* GaN–a-Al2O3 interface: dielectric-dependent PBE0 (remark: a learned potential made the glass) calculated insulator gap 7.250 eV
* Fm-3m Mg2Ge(110) on Pnma YScO3(100): r2SCAN+rVV10 with HSE06 band edges valence offset (film less substrate) 4.16 eV, conduction offset (film less substrate) -1.73 eV
* Co on AlGaN2(000-1): r2SCAN with HSE06 band edges (remark: this method failed its lab check) electron barrier 2.03 eV, hole barrier 2.16 eV
* F-43m ZnSe(100) on Fm-3m LaN(100): r2SCAN+rVV10 work of separation 1.06 J/m², shortest distance across 1.95 Å, interface dipole 2.11 eV